Calculated properties

compound  symmetry  case  theory  remark  result
Ti<sub>3</sub>PN  Cmcm  -  HSE06  -  calculated VBM–CBM gap 0.0 eV
AlGa<sub>5</sub>NP<sub>5</sub>  Pm  neutral N-on-P antisite (N<sub>P</sub>) (site 2 of 5), 24-atom cell  GW (G0W0 from r²SCAN)  -  calculated largest spacing between adjacent energy levels near the Fermi level 1.060 eV; calculated E<sub>gap</sub> (HOMO-LUMO) 1.060 eV
Ga<sub>3</sub>InN<sub>2</sub>As<sub>2</sub>  Pm  Se dopant on an As site (Se<sub>As</sub>) (next to 3 Ga and 1 In), 1 in 8  r²SCAN  -  lattice parameter a 6.081 angstrom; lattice constant b 3.678 angstrom; c-axis length 6.397 angstrom; avg. dopant–NN distance (4 neighbors) 2.513 angstrom; change in average atomic volume 0.751 %
Al<sub>3</sub>Zn  P4/mmm  (110)-oriented surface, 4.0 Å film  PBEsol  -  E<sub>surf</sub> 1.1 J m-2
CaZnO2  Pnma  -  TM  -  electron effective mass 0.33 mₑ
CuFeBa<sub>4</sub>O<sub>4</sub>F<sub>4</sub>  Cmmm  -  r²SCAN  -  mass density 5.892 g cm⁻³; mean nearest-neighbour (NN) spacing 2.363 angstrom; lattice parameter a 5.564 angstrom; lattice constant b 14.74 angstrom; c-axis length 5.557 angstrom; average distance d<sub>avg</sub> from Cu to the 4 nearest atoms 2.022 angstrom
Bi<sub>2</sub>Se<sub>3</sub>  R-3c  (0001)-oriented surface, 9.7 Å film  PET-MAD-S 1.6 (machine-learned potential)  -  E<sub>surf</sub> 0.3 J m-2
Zr<sub>2</sub>Hf<sub>2</sub>S<sub>5</sub>Te<sub>3</sub>  Pm  two-dimensional structure, 2 layers  HSE06+D3(BJ)  -  calculated VBM–CBM gap 0.0 eV
Pd<sub>2</sub>ZrLa  P4/mmm  -  PET-OMat-S (machine-learned potential)  -  formation energy -0.7 eV/atom
Zn<sub>3</sub>Hg<sub>2</sub>CdS<sub>6</sub>  P3m1  neutral vacancy on the S sublattice (V<sub>S</sub>) (next to 1 Hg and 3 Zn), 48-atom cell, from the pure elements  rev-vdW-DF2  doubtful: it includes the strain energy of another functional's geometry  ΔE<sub>f</sub> 1.9 eV
Fe<sub>2</sub>USi<sub>2</sub>  I4/mmm  -  PBEsol  -  formation energy -0.6 eV/atom
Cu<sub>4</sub>Pt<sub>5</sub>W  P4/mmm  -  PBEsol  without LO-TO splitting  maximum zone-center phonon frequency (no LO-TO splitting) 238 cm^-1
BaMgAsF  P4/nmm  (100) surface, 8.7 Å film  PBEsol  -  conduction band minimum below the vacuum level 2.4 eV
ZrTiB4  P6/mmm  (11-20) surface, 6.2 Å film  HSE12s  -  E<sub>vac</sub> − E<sub>F</sub> 4.3 eV
Al<sub>2</sub>Si<sub>2</sub>S<sub>3</sub>O<sub>3</sub>  P1  -  LDA  doubtful  electron effective mass 0.55 mₑ
Hf<sub>3</sub>Se<sub>4</sub>Te<sub>2</sub>  P3m1  -  r²SCAN+D3(BJ)  -  near-Fermi-level density of states (DOS, window half-width ≈ 0.4 eV) 0.148 states/eV per atom